DFT results

compound & symmetry & case & functional & remark & result \\
\hline
3C-silicon carbide & F$\bar{4}$3m & complex formed by O on the C site and a C-on-Si antisite defect, ground-state structure at each charge state q & HSE06 & not checked against measurements & variation in defect formation energy with Fermi level at the top of the valence band, charge state +1, isotropic volume change of -1.5% -183 meV; variation in defect formation energy with Fermi level at the top of the valence band, charge state +1, isotropic volume change of +1.5% 174 meV; formation energy shift for q = +1 at E$_{F}$ = E$_{V}$ under -2% in-plane biaxial strain on (001), energetically preferred orientation -264 meV; formation energy shift for q = +1 at E$_{F}$ = E$_{V}$ under +2% in-plane biaxial strain on (001), energetically preferred orientation 435 meV; formation energy at -1% strain under [110] uniaxial stress relative to the unstrained crystal, charge state +1, energetically most favourable orientation, Fermi level at the valence band maximum -106 meV; formation energy at +1% strain under [110] uniaxial stress relative to the unstrained crystal, charge state +1, energetically most favourable orientation, Fermi level at the valence band maximum 30 meV \\
gaseous Mo(NCMe) & - & name: (acetonitrile)molybdenum & ωB97M-V//ωB97X-D3(BJ) & - & Mo(4d) character of the hole left by vertical ionisation 56 %; Mo(5s) character of the hole left by vertical ionisation 32 %; N(2p) character of the hole left by vertical ionisation 6 %; r.m.s. radius of the orbital that loses an electron on vertical ionisation 1.6 Å \\
a free-standing (011) film of 8 cation layers cut from polar orthorhombic (Pca21) ZrO2 & - & polar axis c, with 3 × (O added as a peroxide) on each face per 38 Å² cell & r²SCAN+rVV10 & not checked against measurements; includes the effect of the field from its faces' net charge & surface excess stress per side of the slab, parallel to the 5.27 Å cell axis (negative if compressive) -1.85 N/m; half the slab's total excess 2D stress perpendicular to the 5.27 Å lattice vector (tensile positive) 0.47 N/m; per-face excess shear stress magnitude along the 5.27 Å cell vector 0.17 N/m \\
MgO (magnesium oxide) & - & As at an interstitial site, each chemical potential set to the energy per atom of the pure element & rev-vdW-DF2 with HSE06 band edges & a lower state may be missing; not checked against measurements & formation energy ΔE$_{f}$ with the Fermi level at the center of the bandgap 11.09 eV; thermodynamically stable charge state at E$_{F}$ = E$_{VBM}$ + E$_{g}$/2 1 e \\